SrIn2I4 in C2/m
functional: r²SCAN-L
remark: doubtful
mh* (harmonic average over directions): 1.839 m_e

Au2ZnSiSe4 in Pmn21
functional: r²SCAN
remark: doubtful
mh* (harmonic average over directions): 0.658 m_e

CdSiP2 chalcopyrite
functional: r²SCAN
mh* (harmonic average over directions): 0.295 m_e
experimental value: hole mass 0.7 m_e (chalcopyrite)

NaHgSe in C2/m
functional: r²SCAN+SOC
mh* (harmonic average over directions): 0.662 m_e

Ba3La3As2PSe3 in Cm
functional: r²SCAN
mh* (harmonic average over directions): 0.588 m_e
G_VRH: 31.14 GPa
Young's modulus (Voigt–Reuss–Hill average): 77.78 GPa
mixing energy relative to BaLaPSe and BaLaAsSe in the R3m structure: 0.599 meV per atom
Poisson's ratio (Hill): 0.249
speed of sound (longitudinal, polycrystalline): 4.210 km s⁻¹

Mg3Lu2ScN3O3 in C2/m
functional: r²SCAN
mh* (harmonic average over directions): 0.312 m_e
G_VRH: 137.1 GPa
Young's modulus (Voigt–Reuss–Hill average): 326.3 GPa
mixing energy relative to MgScNO and MgLuNO in the P4/mmm structure: 7.571 meV per atom
Poisson's ratio (Hill): 0.191
speed of sound (longitudinal, polycrystalline): 7.287 km s⁻¹

HRhS2 in Pmn21, atomically thin sheet, 3 layers
functional: rVV10
mh* (harmonic average over directions): 1.114 m_e

CoPbO6At in P312
functional: r²SCAN+rVV10
mh* (harmonic average over directions): 1.999 m_e

Rb2BaCd2Se4 in C2/m
functional: PBEsol
remark: doubtful
mh* (harmonic average over directions): 0.941 m_e

KCuH2 in I-42d
functional: LDA
mh* (harmonic average over directions): 0.599 m_e
G_VRH: 20.34 GPa
Young's modulus (Voigt–Reuss–Hill average): 53.44 GPa
elastic modulus C11: 91.30 GPa
elastic modulus C12: 22.80 GPa
elastic modulus C13: 35.11 GPa

YScN2 in Pmmm
functional: EV93
remark: doubtful: the gap is so narrow that the bands may be inverted
mh* (harmonic average over directions): 0.372 m_e

Na4Al3GaP4H4 in Cm
functional: r²SCAN
mh* (harmonic average over directions): 0.825 m_e
mixing energy relative to NaAlPH and NaGaPH in the P63mc structure: 0.820 meV per atom